{"compound": "Ir8Ni3", "space_group": "No. 12", "system": "-0.75% uniaxial strain parallel to [001]", "method": "PBEsol", "calculated energy gap [eV]": 0.0}
{"compound": "Rb2TiBrCl5", "space_group": "I4mm", "method": "HSE06", "calculated energy gap [eV]": 3.2}
{"compound": "TiO2", "space_group": "No. 36", "method": "r2SCAN", "calculated energy gap [eV]": 3.8, "experimental value": "TiO2 (phase not stated): band gap 3.22 eV"}
{"compound": "Zr3TiO8", "space_group": "No. 215", "method": "GW (G0W0@PBEsol)", "calculated energy gap [eV]": 5.4}
{"compound": "NbSn2Se6", "space_group": "No. 12", "system": "at p = 1.5 GPa", "method": "HSE06+D3(BJ)", "calculated energy gap [eV]": 0.0}
{"compound": "Mn2HfTeO8", "space_group": "No. 65", "system": "spin-polarized, FM", "method": "ωB97X", "calculated energy gap [eV]": 1.8}
{"compound": "Sc4C3", "space_group": "I-43d", "system": "-2.4% biaxial strain in the (110) plane, other dimensions held", "method": "HSE06", "calculated energy gap [eV]": 0.8}
{"compound": "CmPt2", "space_group": "Fd-3m", "system": "-0.5% uniaxial strain along [111]", "method": "rVV10", "calculated energy gap [eV]": 0.0}
{"compound": "Si3GeC4", "space_group": "No. 8", "system": "Cm ordering, 33% unlike pairs", "method": "HSE06", "calculated energy gap [eV]": 3.0}
{"compound": "C52H46O4", "space_group": "No. 2", "system": "at p = 2 GPa", "method": "LDA", "calculated energy gap [eV]": 1.7}
{"compound": "Ir2Co5", "space_group": "R-3m", "system": "+2.25% biaxial strain in the (0001) plane", "method": "PBEsol+DMFT", "calculated energy gap [eV]": 0.0}
{"compound": "NbCr4Mo2", "space_group": "No. 166", "system": "keeping the VCr4Mo2 lattice", "method": "LAK", "calculated energy gap [eV]": 0.0}
{"compound": "Fe6GaSn", "space_group": "No. 187", "method": "PBEsol", "calculated energy gap [eV]": 0.0}
{"compound": "TaMnIr2", "space_group": "No. 47", "system": "at p = 8 GPa", "method": "r2SCAN", "remark": "not the ground state", "calculated energy gap [eV]": 0.0}
{"compound": "ZrTiFe2Ir2Ga2", "space_group": "P-4m2", "method": "HSE12", "calculated energy gap [eV]": 1.8}
{"compound": "SrNa2S2", "space_group": "No. 139", "system": "keeping the SrAg2S2 lattice", "method": "WC", "calculated energy gap [eV]": 2.4}
{"compound": "Ta5TiGa2C2", "space_group": "No. 38", "method": "AM05", "calculated energy gap [eV]": 0.0}
{"compound": "NiAs-type MgS", "method": "HISS", "calculated energy gap [eV]": 5.1}
{"compound": "Ta2MoSi2", "space_group": "No. 127", "method": "r2SCAN+SOC", "calculated energy gap [eV]": 0.0}
{"compound": "YRu2GeC", "space_group": "No. 63", "method": "HSE06", "calculated energy gap [eV]": 0.0}
{"compound": "BeCu2PbTe4", "space_group": "No. 1", "method": "PBEsol", "calculated energy gap [eV]": 0.0}
{"compound": "Ti2Co3Ge", "space_group": "No. 194", "system": "keeping the Hf2Co3Ge lattice", "method": "r2SCAN", "calculated energy gap [eV]": 0.0}
{"compound": "SrVMnP2", "space_group": "I-4m2", "method": "HSE06", "remark": "doubtful", "calculated energy gap [eV]": 0.0}
{"compound": "NiPtBi3", "space_group": "No. 11", "system": "-0.75% uniaxial strain parallel to [001]", "method": "r2SCAN+rVV10", "calculated energy gap [eV]": 0.0}